DFT results

h-BN (P6₃/mmc, #194), substitutional Mg impurity at the B site (MgB), total spin moment of 1 μB in the 0 charge state and 0 μB in the -1 charge state; HISS (remark: it has rearranged away from the named sites); generalised configuration coordinate offset ΔQ between the 0 and -1 charge states 1.40 amu^½ Å; largest single-atom relaxation between charge states 0 and -1 0.13 Å
baddeleyite-type HfO₂, H–Ca defect pair (Hᵢ–Ca_Hf), total spin moment of 1 μB in the +2 charge state and 0 μB in the +1 charge state; hybrid DFT (HSE06) (remark: the same atoms are lower as another defect); generalised configuration coordinate offset ΔQ between the +2 and +1 charge states 3.28 amu^½ Å; largest single-atom relaxation between charge states +2 and +1 0.14 Å
alpha-quartz SiO2 (P3221), Ga on Si's site next to Zr on Si's site, net spin 1 μB at charge 0 and 0 μB at charge -1; DD-r2SCAN (remark: the pair isn't bound at some charges); generalised configuration coordinate offset ΔQ between the 0 and -1 charge states 4.24 amu^½ Å; largest single-atom relaxation between charge states 0 and -1 0.38 Å
α-Al₂O₃ (R-3c, #167), substitutional Te impurity at the O site (TeO), spin state with total moment 1 μB for defect charge +3 and 0 μB for defect charge +2, metastable form of the defect at charge +3; HISS (remark: one charge is never the lowest (negative U)); generalised configuration coordinate offset ΔQ between the +3 and +2 charge states 2.40 amu^½ Å; largest single-atom relaxation between charge states +3 and +2 0.16 Å
4H-SiC (P6₃mc, #186), vacancy–B defect pair (VSi–BC), on a hexagonal C lattice site and a quasi-cubic Si lattice site, total spin moment 1 μB in the -2 charge state and 0 μB in the -3 charge state; HISS (remark: the same atoms are lower as another defect); generalised configuration coordinate offset ΔQ between the -2 and -3 charge states 0.78 amu^½ Å; largest single-atom relaxation between charge states -2 and -3 0.08 Å
monoclinic ZrO2 (P21/c), interstitial N, net spin 1 μB at charge +4 and 0 μB at charge +3, in a metastable form at charge +3; HISS (remark: one charge is never the lowest (negative U)); generalised configuration coordinate offset ΔQ between the +4 and +3 charge states 2.18 amu^½ Å; largest single-atom relaxation between charge states +4 and +3 0.26 Å
wurtzite GaN (P6₃mc, #186), vacancy–Mg defect pair (VGa–MgGa), total spin moment of 2 μB in the -2 charge state and 1 μB in the -3 charge state; DFT (r2SCAN) (remark: the pair isn't bound at some charges); generalised configuration coordinate offset ΔQ between the -2 and -3 charge states 1.49 amu^½ Å; largest single-atom relaxation between charge states -2 and -3 0.10 Å
wurtzite ZnO (P63mc), As on O's site, net spin 0 μB at charge +5 and 1 μB at charge +4, in a metastable form at charge +5; hybrid DFT (HSE06) (remark: it has rearranged away from the named sites; one charge is never the lowest (negative U); the same atoms are lower as another defect; an unsure charge correction); generalised configuration coordinate offset ΔQ between the +5 and +4 charge states 12.22 amu^½ Å; largest single-atom relaxation between charge states +5 and +4 1.14 Å
HfZrO4 (Pc), N on O's site, on the O site with 2 Hf + 2 Zr neighbours at a mean 2.19 Å, net spin 1 μB at charge 0 and 0 μB at charge -1, in a metastable form at charge 0; HISS (remark: one charge is never the lowest (negative U)); generalised configuration coordinate offset ΔQ between the 0 and -1 charge states 3.02 amu^½ Å; largest single-atom relaxation between charge states 0 and -1 0.13 Å
bixbyite In₂O₃, vacancy–F defect pair (VIn–FO), In sublattice position coordinated by 6 O atoms, mean separation 2.19 Å, total spin magnetization 1 μB (charge state -1), 0 μB (charge state -2); DFT (r2SCAN) (remark: one charge is never the lowest (negative U)); generalised configuration coordinate offset ΔQ between the -1 and -2 charge states 2.58 amu^½ Å; largest single-atom relaxation between charge states -1 and -2 0.14 Å
cassiterite (SnO₂), substitutional Mn impurity at the Sn site (MnSn), total spin moment of 3 μB in the 0 charge state and 4 μB in the -1 charge state; DD-r2SCAN; generalised configuration coordinate offset ΔQ between the 0 and -1 charge states 1.77 amu^½ Å; largest single-atom relaxation between charge states 0 and -1 0.18 Å
diamond cubic Si (Fd-3m, #227), C–Pt defect pair (Cᵢ–Pt_Si), spin state with total moment 0 μB for defect charge 0 and 1 μB for defect charge -1, metastable form of the defect at charge -1; hybrid DFT (HSE06) (remark: the same atoms are lower as another defect; the spin is unsure); generalised configuration coordinate offset ΔQ between the 0 and -1 charge states 1.00 amu^½ Å; largest single-atom relaxation between charge states 0 and -1 0.06 Å
hexagonal La₂O₃ (P-3m1, #164), substitutional Co impurity at the La site (CoLa), total spin moment of 6 μB in the +2 charge state and 5 μB in the +1 charge state; DD-r2SCAN (remark: the same atoms are lower as another defect; the spin is unsure); generalised configuration coordinate offset ΔQ between the +2 and +1 charge states 3.65 amu^½ Å; largest single-atom relaxation between charge states +2 and +1 0.25 Å
near-interface H interstitial in Si₂N₂O/Si(001), host a-Si₂N₂O, depth from interface 2: 4.5 Å, bonded neighbors: 1 N at q = +1, 1 N at q = -1; hybrid DFT (HSE06) (remark: one site in one model; one charge is only metastable; its depth differs with its charge; this method missed its lab check; includes rebonding); mass-weighted structural difference between the equilibrium geometries in charge states +1 and 0 7.6 amu^½ Å
wurtzite AlN (P63mc), Si on Al's site next to a vacancy of Al, net spin 3 μB at charge +1 and 2 μB at charge 0; DFT (r2SCAN) (remark: the spin is unsure); generalised configuration coordinate offset ΔQ between the +1 and 0 charge states 0.80 amu^½ Å; largest single-atom relaxation between charge states +1 and 0 0.06 Å
monoclinic Ga₂O₃, vacancy–S defect pair (VO–SO), O sites: CN = 3 to Ga, d_avg = 1.91 Å, and CN = 4 to Ga, d_avg = 2.01 Å, M = 1 μB (q = +3), 0 μB (q = +2); HISS (remark: one charge is never the lowest (negative U); the same atoms are lower as another defect; the pair isn't bound at some charges); generalised configuration coordinate offset ΔQ between the +3 and +2 charge states 2.86 amu^½ Å; largest single-atom relaxation between charge states +3 and +2 0.32 Å